We ran PBE on K3Cl2Br (P-3m1) (-1% biaxial strain in the (0001) plane) and found that its hole conductivity effective mass (directional harmonic mean) is 1.425 m_e. When RuSi2 (Fm-3m) is calculated with PBE, the DOS within ~0.2 eV of EF is 0.759 states/eV per atom and the mean carrier speed at the Fermi energy is 5.616 10⁵ m/s. We ran HSE06@PBE on Li6CdCl8 (Fm-3m) and found that its calculated Eg^dir is 5.512 eV. When ordered Ta0.5Nb0.5Si0.5Ge0.5 (Pmm2) is calculated with PBE, the V/N is 16.7 A^3/atom.